## orthorhombic Li4C2PN3 [Amm2], (1 1 0) surface plane, 4.0 Å film
GGA-PBEsol results
theoretical lowest direct band-gap energy E_dir: 3.367 eV